First-principles data

## orthorhombic Pd6Al5 (space group No. 71)
r2SCAN results
density ρ: 7.88 g/cm³
energy relative to the most stable decomposition products: 75 meV atom⁻¹
cohesion energy: 4.69 eV per atom
electronic DOS g(EF): 0.33 per eV per atom